{"formula": "Sr-Mg-Ag-Sn compound SrMgAgSn2", "sg": "I-4m2", "case": "[001] axis strained uniaxially by +1.5%", "xc": "HSE03", "computed E_gap [eV]": 0.00}
{"formula": "CuZn3Te4", "sg": "P-43m", "case": "-1% biaxial strain in the (110) plane", "xc": "PBEsol", "remark": "without LO-TO splitting", "top zone-centre optical mode [cm^-1]": 193}
{"formula": "Hf4Al2SiGe3", "sg": "Cm", "xc": "SOGGA", "formation energy [eV atom⁻¹]": -0.65}
{"formula": "Ti2N2O", "sg": "I4/mmm", "xc": "PBEsol", "remark": "without LO-TO splitting", "top zone-centre optical mode [cm^-1]": 772}
{"formula": "BiPTe2Br2", "sg": "Pm", "xc": "r2SCAN+D3(BJ)", "volume [A^3/atom]": 31.8}
{"formula": "Pt-Ni compound Pt7Ni", "sg": "Fm-3m", "xc": "HSE06", "volume [A^3/atom]": 14.8}
{"formula": "Y2CoPdC (yttrium cobalt palladium carbide)", "sg": "P4/mmm", "xc": "LDA (VWN)", "DOS within ~0.2 eV of EF [states/eV per atom]": 0.480}
{"formula": "Ti3C (titanium carbide)", "sg": "Immm", "xc": "HSE06", "volume [A^3/atom]": 14.4}